At the DFT (PBEsol) level, Zn$_4$SSe$_2$Te [I-4] shows a harmonic mean of the directional hole effective masses of 0.248 mₑ, a Hill-averaged shear modulus G$_H$ of 28.53 GPa, a Young's modulus (Voigt–Reuss–Hill average) of 74.44 GPa, a stiffness matrix element C11 of 87.68 GPa, a stiffness matrix element C12 of 51.51 GPa and a stiffness matrix element C13 of 51.56 GPa. According to DFT-LDA, CaCu$_2$Te$_2$ [P-3m1] has a harmonic mean of the directional hole effective masses of 0.221 mₑ. According to DFT (PBEsol), PbVAsO$_6$ [P312] has a harmonic mean of the directional hole effective masses of 0.528 mₑ, a Hill-averaged shear modulus G$_H$ of 45.33 GPa, a Young's modulus (Voigt–Reuss–Hill average) of 119.7 GPa, a stiffness matrix element C11 of 241.5 GPa and a stiffness matrix element C12 of 129.2 GPa. According to MGGAC, BeZn3S4 [P-43m] has a harmonic mean of the directional hole effective masses of 0.521 mₑ. According to OFR2, Ba$_2$AlNbO$_6$ [Fm-3m] (remark: doubtful) has a harmonic mean of the directional hole effective masses of 1.222 mₑ. At the MS1 level, CaNbSbO$_6$ [Cm] (remark: doubtful) shows a harmonic mean of the directional hole effective masses of 2.624 mₑ. At the r²SCAN+D3(BJ) level, Sr$_2$TeI$_2$ [P-3m1] shows a harmonic mean of the directional hole effective masses of 0.700 mₑ. At the r²SCAN+D3(BJ)-ATM level, Sc$_2$O$_2$IBr [C2/m] (remark: doubtful) shows a harmonic mean of the directional hole effective masses of 0.788 mₑ.